Simulation summary

We ran r2SCAN+rVV10 on ordered AlI0.5Br0.5 (Cm) and found that its volumetric mass density is 3.04 g/cm^3, its decomposition energy ΔEd (compound minus competing phases) is 245 meV atom⁻¹ and its crystal binding energy relative to isolated atoms is 3.02 eV atom⁻¹.

As measured, LiMgN (antifluorite type) has a density of 2.41 g/cm³. When lithium magnesium nitride (LiMgN) (Pnma) is calculated with DFT-r2SCAN, the volumetric mass density is 2.43 g/cm^3, the decomposition energy ΔEd (compound minus competing phases) is -63 meV atom⁻¹ and the crystal binding energy relative to isolated atoms is 3.47 eV atom⁻¹.

We ran DFT-PBEsol on intermetallic Sr2Zn3 (Immm) and found that its volumetric mass density is 4.90 g/cm^3 and its density of states at the Fermi level is 0.51 per eV per atom.

We ran DFT-r2SCAN on intermetallic Y2MgRu2 (Immm) and found that its volumetric mass density is 6.36 g/cm^3, its decomposition energy ΔEd (compound minus competing phases) is 20 meV atom⁻¹, its crystal binding energy relative to isolated atoms is 4.77 eV atom⁻¹ and its density of states at the Fermi level is 0.69 per eV per atom.

In experiments on SrO (Fm-3m), the density is 4.9 g/cm³ and the cohesive energy is 5.205 eV per atom. We ran r2SCAN+rVV10 on strontium oxide (SrO) (P63/mmc) and found that its volumetric mass density is 5.10 g/cm^3 and its crystal binding energy relative to isolated atoms is 5.39 eV atom⁻¹.

When BaLiTeF (P4/nmm) is calculated with DFT-r2SCAN, the volumetric mass density is 4.87 g/cm^3, the decomposition energy ΔEd (compound minus competing phases) is 55 meV atom⁻¹ and the crystal binding energy relative to isolated atoms is 4.28 eV atom⁻¹.

In experiments on CrBr2 (C2/m), the density is 4.236 g/cm³ (monoclinic, 298 K) and the cohesive energy is 3.18 eV per atom (heats of formation). We ran r2SCAN+rVV10 on CrBr2 (C2/m) and found that its volumetric mass density is 4.44 g/cm^3, its decomposition energy ΔEd (compound minus competing phases) is -30 meV atom⁻¹ and its crystal binding energy relative to isolated atoms is 3.22 eV atom⁻¹.

We ran DFT-PBEsol on platinum gallium silicide (PtGaSi) (F-43m) and found that its volumetric mass density is 9.79 g/cm^3 and its density of states at the Fermi level is 0.34 per eV per atom.

When thorium phosphide (ThP2) (P21/m) is calculated with DFT-r2SCAN, the volumetric mass density is 7.14 g/cm^3, the decomposition energy ΔEd (compound minus competing phases) is 6 meV atom⁻¹, the crystal binding energy relative to isolated atoms is 5.50 eV atom⁻¹ and the density of states at the Fermi level is 0.09 per eV per atom.

Measurements on KHg2 (α, KHg2 type, orthorhombic, Imma) find a density of 7.95 g/cm³. When intermetallic KHg2 (P6/mmm) is calculated with r2SCAN+rVV10, the volumetric mass density is 8.48 g/cm^3, the crystal binding energy relative to isolated atoms is 1.07 eV atom⁻¹ and the density of states at the Fermi level is 0.46 per eV per atom.

We ran DFT-r2SCAN on beryllium hafnium fluoride (BeHfF6) (C2/c) and found that its volumetric mass density is 4.74 g/cm^3, its decomposition energy ΔEd (compound minus competing phases) is 3 meV atom⁻¹ and its crystal binding energy relative to isolated atoms is 5.79 eV atom⁻¹.

We ran r2SCAN+rVV10 on Cs2LiAlBr6 (Fm-3m) and found that its volumetric mass density is 4.38 g/cm^3, its decomposition energy ΔEd (compound minus competing phases) is 27 meV atom⁻¹ and its crystal binding energy relative to isolated atoms is 3.29 eV atom⁻¹.